Computed values

According to DFT-r2SCAN, monoclinic Pb2LiIO6 (C2/m) has a V_zz at the Li nucleus of -0.017 ×10²¹ V/m², a η_Q(Li) of 0.74, an absolute value of the nuclear quadrupole coupling constant of lithium of 0.016 MHz, a Li NQR frequency ν_NQR (highest line) of 0.009 MHz, a V_zz at the Pb nucleus of -4.09 ×10²¹ V/m² and a η_Q(Pb) of 0.39. At the r2SCAN+rVV10 level, triclinic C45H27EuO6 (P1) shows an avg. Bader vol. (Eu) of 15.2 Å³, an avg. Bader vol. (H) of 7.2 Å³, an avg. Bader vol. (C) of 10.2 Å³ and an avg. Bader vol. (O) of 15.0 Å³. According to DFT-r2SCAN, CaCuIn5 (P4/mmm) has an avg. Bader vol. (Ca) of 14.2 Å³, an avg. Bader vol. (Cu) of 16.9 Å³ and an avg. Bader vol. (In) of 26.8 Å³. At the DFT-r2SCAN level, tetragonal In2PtPdCa (P4/nmm) shows a D(E_F) of 0.46 per eV per atom. At the r2SCAN+rVV10 level, trigonal TiRbCsBr6 (P312) shows an atomic volume of 40.7 Å³ per atom. According to DFT-r2SCAN, tetragonal Ir2TiZrSr (I-4m2) has a plasma frequency of 3.08 eV, an RMS Fermi velocity of 3.18 ×10⁵ m/s, a ρλ of 18.7 ×10⁻¹⁶ Ω m², a minimum plasma frequency of 2.88 eV, a maximum plasma frequency of 3.44 eV and a ρλ product along the best axis of 14.7 ×10⁻¹⁶ Ω m². According to DFT-r2SCAN, orthorhombic Cu2LaRa2TlO7 (Pmm2) has an average electron effective mass of 0.92 m_0. According to DFT-r2SCAN, Ca2MnH6 (Fm-3m) has a Mn 3d orbital occupancy per atom of 6.2, a mean energy of the filled manganese 3d states measured from the valence band edge of -1.37 eV, a H 1s orbital occupancy per atom of 1.4 and a mean energy of the filled hydrogen 1s states measured from the valence band edge of -4.04 eV. According to r2SCAN+rVV10 shifted to the HSE06 gap, monoclinic C10H11N3O (Cc) has a RI at 589 nm (vibration direction 20° from a) of 1.59, an index of refraction along b at a wavelength of 589 nm of 1.79 and a refractive index at 589 nm at 40° to the c axis of 2.38. At the r2SCAN+rVV10 level, orthorhombic Bi2Y3Se (Immm) shows an imaginary dielectric function ε_2 (interband only) at 0.5 eV of 9.4, an imaginary dielectric function ε_2 (interband only) at 0.75 eV of 3.4, an imaginary dielectric function ε_2 (interband only) at 1 eV of 2.2, an imaginary dielectric function ε_2 (interband only) at 1.25 eV of 3.1, an imaginary dielectric function ε_2 (interband only) at 1.5 eV of 4.7 and an imaginary dielectric function ε_2 (interband only) at 2 eV of 8.3. At the DFT-HSE06 level, orthorhombic RbB3H8 (Cmcm) shows a computed band gap of 7.12 eV. At the r2SCAN+U level, triclinic Fe2RaF7 (P-1) shows a valence-band separation E_v1 − E_v2 within the VBM spin channel of 0.14 eV and an energy distance to the opposite-spin VBM of 1.76 eV. At the DFT-r2SCAN level, ZrPd8In2 (C2/m) shows a resistivity × MFP, worst axis of 20.3 ×10⁻¹⁶ Ω m². According to DFT-r2SCAN, orthorhombic Zn2Na3O4 (Pnnm) has a μ_0M_s of 0.076 T and a DOS spin polarization at E_F of -53 %. According to r2SCAN+rVV10, monoclinic Nb2OF8 (P2/c) has an atomic volume of 14.2 Å³ per atom. According to DFT-r2SCAN, tetragonal AlCu4Sc5 (P4/mmm) has a bulk modulus B_0 of 92 GPa. At the DFT-r2SCAN level, MgRuSn2 (Cmcm) shows a resistivity × MFP, worst axis of 38.7 ×10⁻¹⁶ Ω m². At the DFT-r2SCAN level, CaSc5 (Cm) shows a heat of formation of 0.10 eV/atom. According to r2SCAN+rVV10, C5H8BrCuF2NO2 (P21/m) has a computed band gap of 2.00 eV. According to DFT-r2SCAN, trigonal Zn2BaAs2 (P-3m1) has a mean Bader effective charge Q_B of Ba of 1.31 e, a mean Bader effective charge Q_B of Zn of 0.55 e and a mean Bader effective charge Q_B of As of -1.20 e. According to DFT-r2SCAN, BaVO2(AsO4) (P21/c) has a V_zz at the Ba nucleus of -6.06 ×10²¹ V/m², a η_Q(Ba) of 0.80, an absolute value of the nuclear quadrupole coupling constant of barium of 34.6 MHz, a Ba NQR frequency ν_NQR (highest line) of 19.1 MHz, a V_zz at the V nucleus of -6.59 ×10²¹ V/m² and a η_Q(V) of 0.25. According to r2SCAN+rVV10, Sn2TeSe2 (Immm) has an imaginary dielectric function ε_2 (interband only) at 3 eV of 15 and an imaginary dielectric function ε_2 (interband only) at 5 eV of 7.6. At the DFT-r2SCAN level, tetragonal Ir3RuSr8O16 (I-4) shows a mean Bader effective charge Q_B of Sr of 1.60 e, a mean Bader effective charge Q_B of Ru of 1.92 e, a mean Bader effective charge Q_B of Ir of 1.68 e and a mean Bader effective charge Q_B of O of -1.23 e. At the r2SCAN+rVV10 level, DyCl3 (Cmcm) shows an a-axis electron effective mass of 0.89 m_0, a m_e*[010] of 1.1 m_0 and an electron m* (∥ c) of 1.6 m_0.